First-principles data

Crystal & Space group & Case & Method & Remark & Net moment [μB per atom] \\
\hline
CoNi3Ag2 & P2/m & on the lattice of CoNi3Cu2 & PBEsol+SOC & - & 0.47 \\
tetragonal CoMnEuP$_2$ & I-4m2 & - & PBEsol & - & 1.36 \\
orthorhombic Pd$_2$Mn & Immm & - & PBEsol+SOC & not the ground state & 1.49 \\
trigonal Co$_4$W$_3$Nb$_2$ & P-3m1 & - & PBEsol+SOC & - & 0.80 \\